| Compound | Space group | Method | Harmonic mean of the directional hole effective masses [m0] |
|---|---|---|---|
| ordered InP0.8Sb0.2 | I-4 | DFT (PBEsol) | 0.079 |
| Cd2Zn8Se7STe2 | C2 | DFT-LDA | 0.539 |
| BaMgBiF | P4/nmm | TM | 0.348 |
| Cu4C4N4TeSeS2 | Cm | r²SCAN+SOC | 0.573 |